Computed values

Within GGA-PBEsol, the band of the wag of CH2 bonded to two C (mixed with the C-C stretch of CH bonded to two C and Ru; bend of CH bonded to two C and Ru; one mode per cell) at the reacting site before the step O-Ru(EtCp)* + N2H4 → O-Ru(NHNH2)* + EtCpH (earlier: Ru(EtCp)(dmpd) binds at O-H and loses dmpd as Hdmpd; dmpd = 2,4-dimethylpentadienyl) on SiO₂(101) (α-cristobalite, 4.9 single silanols/nm²) (slab model with a cell area of 1.6 nm²) (remark: such values missed their lab check in r2SCAN+rVV10; another conformer than in r2SCAN+rVV10) is found to have a harmonic wavenumber of 1289 cm⁻¹.